DFT results

crystal	symmetry	case	functional	result
NbAl	C2/m, monoclinic	-	PBEsol+DMFT	largest lasting moment of a d shell in the paramagnet 0.108 μB; largest instantaneous moment of a d shell 1.719 μB; mass enhancement of the quasiparticles 1.100
Ir$_{4}$PdPt$_{3}$	I4/mmm, tetragonal	-	PBEsol+DMFT	largest lasting moment of a d shell in the paramagnet 0.064 μB; largest instantaneous moment of a d shell 0.820 μB; mass enhancement of the quasiparticles 1.012
A15 Nb3Si	Pm-3n	-	PBEsol+DMFT	largest lasting moment of a d shell in the paramagnet 0.155 μB; largest instantaneous moment of a d shell 1.727 μB; mass enhancement of the quasiparticles 1.111
W$_{3}$VGeSi$_{7}$	P4mm, tetragonal	-	PBEsol+DMFT	largest lasting moment of a d shell in the paramagnet 0.188 μB; largest instantaneous moment of a d shell 1.826 μB; mass enhancement of the quasiparticles 1.108
V$_{3}$PdN	Pm-3m, cubic	-	PBEsol+DMFT	largest lasting moment of a d shell in the paramagnet 0.442 μB; largest instantaneous moment of a d shell 1.921 μB; mass enhancement of the quasiparticles 1.581
In4Co4BiSb3	P-43m	-1% uniaxial strain along [110]	PBEsol+DMFT	largest lasting moment of a d shell in the paramagnet 0.174 μB; largest instantaneous moment of a d shell 1.349 μB; mass enhancement of the quasiparticles 1.298
W$_{2}$MoPt	P4/mmm, tetragonal	-	PBEsol+DMFT	largest lasting moment of a d shell in the paramagnet 0.103 μB; largest instantaneous moment of a d shell 1.736 μB; mass enhancement of the quasiparticles 1.037
TaVNi$_{2}$Al$_{2}$	P-4m2, tetragonal	-	PBEsol+DMFT	largest lasting moment of a d shell in the paramagnet 0.073 μB; largest instantaneous moment of a d shell 1.959 μB
Y$_{2}$VIr$_{3}$	R-3m, rhombohedral	-	PBEsol+DMFT	largest lasting moment of a d shell in the paramagnet 0.216 μB; largest instantaneous moment of a d shell 1.838 μB; mass enhancement of the quasiparticles 1.108
PtNiSi$_{4}$	R-3m, rhombohedral	-	PBEsol+DMFT	largest lasting moment of a d shell in the paramagnet 0.024 μB; largest instantaneous moment of a d shell 0.988 μB; mass enhancement of the quasiparticles 1.045
NaRhO2	R3m	-	PBEsol+DMFT	largest lasting moment of a d shell in the paramagnet 0.000 μB; largest instantaneous moment of a d shell 0.990 μB
V5Al	Cmmm	-	PBEsol+DMFT	largest lasting moment of a d shell in the paramagnet 0.398 μB; largest instantaneous moment of a d shell 1.958 μB; mass enhancement of the quasiparticles 1.331
V$_{2}$AlZn$_{5}$	C222, orthorhombic	-	PBEsol+DMFT	largest lasting moment of a d shell in the paramagnet 2.728 μB; largest instantaneous moment of a d shell 3.169 μB
RhCu$_{2}$Zn$_{4}$	I4/mmm, tetragonal	-	PBEsol+DMFT	largest lasting moment of a d shell in the paramagnet 0.041 μB; largest instantaneous moment of a d shell 1.031 μB; mass enhancement of the quasiparticles 1.030
CaFeO$_{4}$	I4$_{1}$/a, tetragonal	-	PBEsol+DMFT	largest lasting moment of a d shell in the paramagnet 1.570 μB; largest instantaneous moment of a d shell 2.190 μB
TiTaMo$_{4}$	Cmmm, orthorhombic	-	PBEsol+DMFT	largest lasting moment of a d shell in the paramagnet 0.093 μB; largest instantaneous moment of a d shell 1.744 μB; mass enhancement of the quasiparticles 1.088
Y2Fe2CSi2	C2/m	at 1.5 GPa	PBEsol+DMFT	largest lasting moment of a d shell in the paramagnet 0.146 μB; largest instantaneous moment of a d shell 1.697 μB; mass enhancement of the quasiparticles 1.176
Mo$_{2}$GaC MAX phase	-	-	PBEsol+DMFT	largest lasting moment of a d shell in the paramagnet 0.068 μB; largest instantaneous moment of a d shell 1.746 μB; mass enhancement of the quasiparticles 1.095
Mo$_{5}$Sn	Cmmm, orthorhombic	-	PBEsol+DMFT	largest lasting moment of a d shell in the paramagnet 0.155 μB; largest instantaneous moment of a d shell 1.778 μB; mass enhancement of the quasiparticles 1.140
Zr4TiZn	P4/mmm	-	PBEsol+DMFT	largest lasting moment of a d shell in the paramagnet 0.230 μB; largest instantaneous moment of a d shell 1.663 μB; mass enhancement of the quasiparticles 1.056
V$_{3}$Zn$_{6}$Al$_{2}$Ga	C2/m, monoclinic	-	PBEsol+DMFT	largest lasting moment of a d shell in the paramagnet 0.321 μB; largest instantaneous moment of a d shell 1.964 μB; mass enhancement of the quasiparticles 1.338
CsVTe$_{3}$	C222$_{1}$, orthorhombic	-	PBEsol+DMFT	largest lasting moment of a d shell in the paramagnet 0.265 μB; largest instantaneous moment of a d shell 1.946 μB; mass enhancement of the quasiparticles 1.205
alpha-V$_{2}$O$_{5}$	Pmmn, orthorhombic	-0.5% (001) biaxial strain	PBEsol+DMFT	largest lasting moment of a d shell in the paramagnet 0.000 μB; largest instantaneous moment of a d shell 1.462 μB
HfCrPt$_{4}$	Pmmm, orthorhombic	at the lattice parameters of HfMoPt$_{4}$	PBEsol+DMFT	largest lasting moment of a d shell in the paramagnet 3.432 μB; largest instantaneous moment of a d shell 3.700 μB